First-principles data

Task: estimate the DFT (r2SCAN) result for the (10-13) surface of CaZr2N3 (P-3m1).
Answer: work function 2.2 eV

Q: What does hybrid DFT (HSE06) give for Be<sub>4</sub>Se<sub>3</sub>S (No. 215) (temperature: 300)?
A: The lattice thermal conductivity in its best direction at 300 K by the Boltzmann equation in HSE06 is 70.01 W/(m K), the mean lattice thermal conductivity with one isotope of each element at 300 K by the Boltzmann equation in HSE06 is 104.62 W/(m K), the share of the heat-carrying phonons' scattering that is by four-phonon collisions at 300 K by the Boltzmann equation in HSE06 is 5.0 %, the free path beyond which half of the heat is carried at 300 K by the Boltzmann equation in HSE06 is 309.4 nm, the lattice thermal conductivity along a at 300 K by the Boltzmann equation in HSE06 is 70.01 W/(m K) and the lattice thermal conductivity along b at 300 K by the Boltzmann equation in HSE06 is 70.01 W/(m K).

Task: estimate the Boltzmann equation in the hybrid HSE06 result for TaPtAl (F-43m) (temperature: 300).
Answer: mean lattice thermal conductivity at 300 K by the Boltzmann equation in HSE06 62.39 W/(m K), lattice thermal conductivity in its worst direction at 300 K by the Boltzmann equation in HSE06 62.39 W/(m K), ratio of the best direction's lattice thermal conductivity to the worst's at 300 K by the Boltzmann equation in HSE06 1.00, mean width of the phonons, as a share of their frequency, at 300 K by the Boltzmann equation in HSE06 0.18 % and share of the lattice thermal conductivity that is tunnelling between modes at 300 K by the Boltzmann equation in HSE06 0.13 %

Q: What does Boltzmann equation in r²SCAN give for SrMgTe<sub>2</sub>O<sub>6</sub> (No. 62) (temperature: 300)?
A: The mean lattice thermal conductivity in r2SCAN at 300 K is 0.94 W/(m K), the lattice thermal conductivity in its worst direction at 300 K by the Boltzmann equation in r2SCAN is 0.64 W/(m K), the ratio of the best direction's lattice thermal conductivity to the worst's at 300 K by the Boltzmann equation in r2SCAN is 2.19, the mean width of the phonons, as a share of their frequency, at 300 K by the Boltzmann equation in r2SCAN is 7.60 % and the share of the lattice thermal conductivity that is tunnelling between modes at 300 K by the Boltzmann equation in r2SCAN is 50.00 %.

Q: What does r²SCAN+U give for VSbO<sub>3</sub> (No. 62) (remark: without LO-TO splitting)?
A: The highest zone-center phonon is 596 cm⁻¹.

Task: estimate the DFT (r2SCAN) result for CaY6O6N2 (Fm-3m).
Answer: width of the clear window above the lowest plasmon 1.72 eV, width of the hyperbolic range of photon energy 0.00 eV, chroma C* 71, lightness L* 55, redness a* 25 and yellowness b* 67

Q: What does r²SCAN+U with independent particles and r²SCAN+U's gap, at long wavelengths give for Fe<sub>4</sub>O<sub>5</sub> (No. 63)?
A: The long-wave birefringence by independent particles is 0.326 and the long-wave refractive index by independent particles is 2.62.

Q: What does r²SCAN+rVV10, from the Fermi surface give for Ba4Bi2Cd2O10(O2) (Amm2)?
A: The mean plasma frequency is 0.91 eV.

Task: estimate the DFT (r2SCAN) result for TiHfScN<sub>3</sub>(010) surface (No. 44).
Answer: surface energy 1.6 J/m²

Q: What does DFT (r2SCAN) give for TaBeLiO<sub>4</sub> (No. 62) (temperature: 300)?
A: The lattice thermal conductivity along c at 300 K by the Boltzmann equation in r2SCAN is 6.65 W/(m K).

Q: What does phonons alone in r²SCAN, at 300 K give for Be<sub>2</sub>CuNi (No. 225) (spin-orbit: if heavy)?
A: The phonon-limited resistivity at 300 K is 5.33 μΩ cm and the mean free path of electrons at 300 K in r2SCAN, with any correction for spin-orbit coupling is 11.9 nm.

Task: estimate the DFT (r2SCAN) result for LiGeAsO<sub>5</sub> (No. 2).
Answer: bulk modulus 86 GPa